monoclinic Ir₃Y [C2/m, no. 12] by r²SCAN → minimum atomic pair distance r_min 2.620 angstrom